{"formula": "K2NiF4-type C2S", "sg": "I4/mmm, no. 139", "case": "(001) facet, 11.6 Å slab", "xc": "DFT-HSE06", "electron affinity [eV]": 0.7}
{"formula": "high-pressure uranium(VI) oxide", "case": "(100) facet, 13.0 Å slab", "xc": "DFT-PBEsol", "electron affinity [eV]": 5.3}
{"formula": "K2MgSnTe4", "sg": "I-42m", "case": "(100) surface, 17.1 Å film", "xc": "SOGGA", "electron affinity [eV]": 4.3}
{"formula": "Sn3PtS8", "sg": "R-3m", "case": "sheet, 1 layer", "xc": "HSE06+D3", "electron affinity [eV]": 4.6}
{"formula": "zinc peroxide (ZnO2)", "sg": "Pa-3, no. 205", "case": "(110) facet, 8.6 Å slab", "xc": "DFT-HSE06", "electron affinity [eV]": 3.2}
{"formula": "YBiO2I2", "case": "sheet", "xc": "DFT-PBEsol", "remark": "doubtful", "electron affinity [eV]": 4.3}
{"formula": "ScGa2N3", "sg": "Cmc21, no. 36", "case": "(110) facet, 9.7 Å slab", "xc": "DFT (LDA)", "electron affinity [eV]": 2.9}
{"formula": "Li2ZnGeO4", "sg": "Pmn21", "case": "(010) surface, 11.0 Å film", "xc": "HISS", "electron affinity [eV]": 1.9}
{"formula": "CsCo3O6", "sg": "C2/m, no. 12", "case": "(010) facet, 8.4 Å slab", "xc": "DFT-PBEsol", "electron affinity [eV]": 5.2}
{"formula": "KAuBr3", "case": "(100)-cut slab, around 11 Å in thickness, indices relative to the ordered structure's axes, outermost Br exchanged for I", "xc": "optB88-vdW", "electron affinity [eV]": 5.0}
{"formula": "MgZnO2", "sg": "Pmma, no. 51", "case": "(100) facet, 10.6 Å slab", "xc": "DFT-HSE06", "electron affinity [eV]": 2.1}
{"formula": "NbOBr2", "case": "Sb substituting for Nb in a sheet, 1 in 8", "xc": "DFT-HSE06", "electron affinity [eV]": 4.9}
{"formula": "Cs2Ga2As2O", "case": "(110)-cut slab, thickness: approx. 8 Å, indexing: ordered cell", "xc": "DFT (LDA)", "electron affinity [eV]": 2.1}
{"formula": "silver cadmium iodide (Ag2CdI4)", "sg": "I-42m, no. 121", "case": "(101) facet, 11.3 Å slab", "xc": "TASK", "electron affinity [eV]": 2.8}
{"formula": "Ca2AlBiO6", "sg": "P21/c, no. 14", "case": "(010) facet, 11.1 Å slab", "xc": "DFT-r2SCAN", "electron affinity [eV]": 5.2}
{"formula": "potassium hexafluoroarsenate (KAsF6)", "sg": "C2/m, no. 12", "case": "(001) facet, 16.8 Å slab", "xc": "DFT-PBEsol", "electron affinity [eV]": 4.2}
{"formula": "MgSn4Te5", "sg": "R-3m, no. 166", "case": "(11-20) facet, 8.8 Å slab", "xc": "revTPSS", "electron affinity [eV]": 3.8}
{"formula": "Cd3Zn2S3Te2", "sg": "Cm", "case": "(010) surface, 6.3 Å film", "xc": "HISS", "electron affinity [eV]": 3.4}
{"formula": "BiSbSeTe2", "sg": "Cm, no. 8", "case": "2D form, 1-layer", "xc": "DFT (LDA)", "remark": "doubtful", "electron affinity [eV]": 5.0}
{"formula": "BaSrTe2", "sg": "R3m", "case": "(11-20) surface, 4.7 Å film", "xc": "r2SCAN+D4", "electron affinity [eV]": 2.1}
{"formula": "K3Cl2I", "sg": "P-3m1", "case": "(11-20) surface, 9.2 Å film", "xc": "DFT-HSE06", "electron affinity [eV]": 1.4}
{"formula": "Ag2ZnIn2S5", "sg": "Cm, no. 8", "case": "(010) facet, 7.9 Å slab", "xc": "DFT-HSE06", "electron affinity [eV]": 4.2}
{"formula": "Pb4S2SeTe", "sg": "R-3m, no. 166", "case": "(10-10) facet, 3.7 Å slab", "xc": "AM05", "electron affinity [eV]": 3.6}
{"formula": "MgSn3O4", "sg": "C2/m", "case": "sheet, 1 layer", "xc": "HSE06+D3", "electron affinity [eV]": 2.4}
{"formula": "boron monoselenide (BSe)", "sg": "R-3m, no. 166", "case": "2D form, 2 layers thick", "xc": "HSE06+D3(BJ)", "electron affinity [eV]": 2.5}
{"formula": "Sn3Ge4", "sg": "C2/m, no. 12", "case": "(001) facet, 12.8 Å slab, dangling bonds saturated with H", "xc": "DFT-HSE06", "electron affinity [eV]": 3.7}
{"formula": "Mg2MnCl6", "case": "O dopant on a Cl site (next to 1 Mg and 2 Mn) in a sheet, substituted fraction x = 1/18", "xc": "vdW-DF-cx", "electron affinity [eV]": 5.8}
{"formula": "SrCaMgAsSb", "sg": "Cmc21, no. 36", "case": "(110) facet, 8.7 Å slab", "xc": "HISS", "electron affinity [eV]": 2.1}
{"formula": "InGaSTe", "sg": "R3m, no. 160", "case": "2D form, 2 layers thick", "xc": "TM", "remark": "doubtful", "electron affinity [eV]": 4.8}
{"formula": "Ba3MoO6", "sg": "C2/m, no. 12", "case": "(010) facet, 6.0 Å slab", "xc": "HISS", "electron affinity [eV]": 1.5}
{"formula": "Cu2HfSe3", "sg": "C2/m, no. 12", "case": "(110) facet, 3.7 Å slab", "xc": "DFT-r2SCAN", "electron affinity [eV]": 4.3}
{"formula": "Ta2W2S7Se", "sg": "Cm", "case": "sheet, 2 layers", "xc": "HISS", "remark": "doubtful", "electron affinity [eV]": 5.8}